First-principles data

Task: estimate the PBEsol result for Ca2BiI (space group Imma).
Answer: formation energy from the elements -1.21 eV per atom

Task: estimate the HSE06 result for NiAs-type NbS (space group P6_3/mmc) (initial structure: NiAs type) (remark: doubtful: it includes the strain energy of another functional's geometry).
Answer: formation energy from the elements -1.07 eV per atom

Task: estimate the HSE06 result for Ga5NPAs3 (space group P1) (P1 site ordering, fraction of unlike pairs = 45%).
Answer: formation energy from the elements -0.37 eV per atom

Q: What does r2SCAN+D3(BJ) give for Sn5S4Se6 (space group P3m1)?
A: The formation energy from the elements is -0.48 eV per atom.

Task: estimate the r2SCAN result for MoPtTi (space group Cmmm).
Answer: formation energy from the elements -0.47 eV per atom

Task: estimate the WC result for YWN3 (space group Pmc2_1) (remark: doubtful: it includes the strain energy of another functional's geometry).
Answer: formation energy from the elements -1.34 eV per atom

Q: What does r2SCAN give for Ni4BSi (space group P4/mmm)?
A: The formation energy from the elements is -0.29 eV per atom.

Task: estimate the HSE06 result for SrCa3O4 (space group Pm-3m).
Answer: formation energy from the elements -2.93 eV per atom

Q: What does SevenNet-0 (machine-learned potential) give for BaTi2SnO6 (space group P4/mmm)?
A: The formation energy from the elements is -2.68 eV per atom.

Q: What does rMS-RPBEl give for AuSO4 (space group I-4) (remark: doubtful: it relaxed to a cell whose proportions differ from the given one's by over 8%)?
A: The formation energy from the elements is -0.56 eV per atom.

Q: What does r2SCAN+D3(BJ) give for AgGaSTe (space group R3m)?
A: The formation energy from the elements is -0.20 eV per atom.

Q: What does HSE06 give for HfCuSi (space group P6_3/mmc)?
A: The formation energy from the elements is -0.58 eV per atom.